Computed values

tetragonal Li2CaSiO4 (lithium calcium silicate) in I-42m, tetragonal by r²SCAN -> maximum polar LO phonon wavenumber 1002 cm⁻¹
Pb2SiS4 in P21/c by r²SCAN -> maximum polar LO phonon wavenumber 551 cm⁻¹
orthorhombic Sn7TiO16 in Immm, orthorhombic by r²SCAN -> maximum polar LO phonon wavenumber 758 cm⁻¹
tetragonal PdKPS4 in P42/mnm, tetragonal by r2SCAN and r2SCAN+rVV10 -> maximum polar LO phonon wavenumber 605 cm⁻¹
monoclinic GeTe2O6 in P21/c, monoclinic by r²SCAN -> maximum polar LO phonon wavenumber 798 cm⁻¹
tetragonal BeMgSe2 in I-42d, tetragonal by r²SCAN -> maximum polar LO phonon wavenumber 510 cm⁻¹
AgScW2O8 in C2/c by r²SCAN -> maximum polar LO phonon wavenumber 912 cm⁻¹
monoclinic C14H14CoN8O2 in P21/c, monoclinic by r2SCAN+rVV10 and HSE06 -> maximum polar LO phonon wavenumber 3220 cm⁻¹
hexagonal BiBaNa in P-62m, hexagonal by r2SCAN and r2SCAN+rVV10 -> maximum polar LO phonon wavenumber 159 cm⁻¹
Ca3Ga2P4 in Pnnm by r²SCAN -> maximum polar LO phonon wavenumber 379 cm⁻¹
Li3FeF6 in Pna21 by r2SCAN+U and HSE06 -> maximum polar LO phonon wavenumber 647 cm⁻¹
monoclinic Sr2Ba3Si2N6 in C2/c, monoclinic by r²SCAN -> maximum polar LO phonon wavenumber 853 cm⁻¹